wurtzite BeO (P63mc), F on O's site, charge -1, Cs symmetry; RPBE at r2SCAN's lattice; shortest F–Be bond length at the defect: 1.498 Å